| Formula | System | Functional | Remark | Infrared intensity per cell, sum of the two in-plane polarizations [km/mol] |
|---|---|---|---|---|
| OH-terminated amorphous SiO₂ (4.1 OH nm⁻²) | band of the symmetric C-H stretch of CH2 bonded to C and Si (one mode per cell) at the reacting site after the step O-H* + O-Si(nPr)Cl2* → (O)2Si(nPr)Cl* + HCl (earlier: Si(nPr)Cl3 binds at O-H and loses Cl as HCl), cell area 1.5 nm² | PBEsol | not checked against measurements; one small patch, and a learned potential made the glass; the product may have lower forms; rough, from few k-points | 3.2 |